Computed values

Calculations on Sr3NiIn3Ge2 (space group P-62m, hexagonal) with DFT-r2SCAN yield an interband ε2 (0.5 eV) of 27, an interband ε2 (0.75 eV) of 19, an interband ε2 (1 eV) of 25, an interband ε2 (1.25 eV) of 29, an interband ε2 (1.5 eV) of 27 and an interband ε2 (2 eV) of 24.